Computed values

SCAN gives Al8P4Sb3As (R3m) (remark: doubtful: it includes the strain energy of another functional's geometry) an enthalpy of mixing ΔH$_{mix}$ from the R3m end members Al$_{2}$PAs and Al$_{2}$PSb of 9.459 meV per atom.